Calculated properties

CuInSeS in Cc by r2SCAN → formation energy -0.60 eV per atom
CdGe2O5 in P-1 by r²SCAN, of the electrons alone, at long wavelengths → birefringence 0.061, refractive index 1.975